Compound  Space group  Case  Functional  Remark  Result
MgAgGaTe3  Cm  -  PET-MAD-S 1.6 (machine-learned potential)  -  formation energy -0.6 eV per atom
alpha-PbO2-type GeO₂  -  +1.8% shear strain between [001] and [010]  PET-OMAD-S (machine-learned potential)  -  energy relative to the unstrained cell 1.154 meV/atom; shear stress 2.225 GPa
HfSnPtSe₆  Cm, monoclinic  -  r²SCAN  doubtful: it includes the strain energy of another functional's geometry  formation energy -0.8 eV per atom
InGeGaTe₃  I4mm, tetragonal  -  PET-OMat-S (machine-learned potential)  without LO-TO splitting  highest zone-center phonon frequency 147 cm⁻¹